Task: estimate the r2SCAN+rVV10 result for the (22-1) surface of CsNaZnTe2 [C2/c].
Answer: specific surface energy 0.2 J/m²

Task: estimate the r2SCAN+rVV10 result for the (110) surface of Ga2BiP [I-42d].
Answer: specific surface energy 0.7 J/m²

Q: What does r2SCAN give for rock-salt PaN (100)?
A: The specific surface energy is 1.9 J/m².

Q: What does r2SCAN give for Th3In2C (221) [P4_132, #213]?
A: The specific surface energy is 1.1 J/m².

Task: estimate the PBEsol result for MgCrB4 (021) [Pbam, #55].
Answer: specific surface energy 2.9 J/m²

Q: What does r2SCAN+rVV10 give for Tl8S3Cl2 (201) [C2/m, #12] (remark: perhaps lowered by a distortion)?
A: The specific surface energy is 0.3 J/m².

Q: What does r2SCAN give for the (001) surface of Ni3Sb [Pmmn] (no spin)?
A: The specific surface energy is 1.1 J/m².

Q: What does r2SCAN+rVV10 give for CdZn4Te5 (10-10) [P3m1, #156]?
A: The specific surface energy is 0.4 J/m².

Task: estimate the r2SCAN result for the (041) surface of Rb3Tl3Bi2 [Cmcm].
Answer: specific surface energy 0.2 J/m²

Task: estimate the r2SCAN result for Ta4Ru (01-18) [R-3m, #166].
Answer: specific surface energy 3.0 J/m²

Task: estimate the r2SCAN result for Zr9Co7In14 (100) [Fm-3m, #225] (remark: perhaps lowered by a distortion).
Answer: specific surface energy 1.4 J/m²

Task: estimate the r2SCAN result for Sr2PtAs2 (20-1) [C2/m, #12].
Answer: specific surface energy 0.6 J/m²